| crystal | space group | case | functional | remark | isotropic hyperfine parameter a(⁶⁹Ga) [MHz] | dipolar hyperfine coupling T(⁶⁹Ga) (A∥ = A_iso + 2T) [MHz] |
|---|---|---|---|---|---|---|
| wurtzite gallium nitride | P63mc | nearest-neighbor F(N)–V(Ga) pair, charge +1, spin 1, about Cs symmetry, nucleus: Ga with 4 N at 1.88 to 1.99 Å, 3.29 Å from the atom with the most spin, mean of 2 alike | DD-PBE0 on HSE06 geometries | the ground state is unsure; the isotropic part lacks core polarization | -12.2 | 0.37 |